First-principles data

Compound, Space group, Theory, Magnetic moment [μB per atom]
Y4Mo4O11, No. 55, r²SCAN+U, 0.00
MnPdVSe4, No. 8, r²SCAN, 0.00